Computed values

| Crystal | Case | Functional | Remark | Result |
|---|---|---|---|---|
| gaseous CH3CHNH2 | - | ωB97M-V//ωB97X-D3(BJ) | not checked against measurements | adiabatic ionization energy 5.63 eV |
| gaseous Se(NH2)(NEtMe) | name: amido(ethylmethylamido)selenium | ωB97M-V//ωB97X-D3(BJ) | not checked against measurements; the ion is at best metastable | adiabatic ionization energy 7.31 eV; adiabatic electron affinity (the anion is in loosely held pieces) -0.10 eV; anion vertical detachment energy (the anion is in loosely held pieces) 2.09 eV |
| gaseous AsH2(NEtMe) | name: (ethylmethylamino)arsine | CCSD(T)//ωB97X-D3(BJ) | not checked against measurements; the ion is at best metastable | adiabatic ionization energy 7.72 eV; adiabatic electron affinity -0.66 eV |
| gaseous IrClBr2 | name: dibromochloroiridium | r2SCAN-D4//ωB97X-D3(BJ) | not checked against measurements; a ground state's spin is unsure | adiabatic ionization energy 8.96 eV; adiabatic electron affinity 3.08 eV; anion vertical detachment energy 3.22 eV |
| gaseous VO2 | name: vanadium dioxide | r2SCAN-D4//ωB97X-D3(BJ) | the double hybrid and the other functionals disagree | adiabatic ionization energy 8.55 eV |
| gaseous SiHF2I | name: difluoroiodosilane | r2SCAN-D4//ωB97X-D3(BJ) | - | adiabatic ionization energy 9.99 eV |
| gaseous Hf(iPr)3 | name: triisopropylhafnium | ωB97M-V//ωB97X-D3(BJ) | not checked against measurements | adiabatic ionization energy (the cation is rearranged) 4.86 eV |
| gaseous CF3CF(O)CF3 | - | ωB97M-V//ωB97X-D3(BJ) | not checked against measurements | adiabatic ionization energy (the cation is rearranged) 7.92 eV |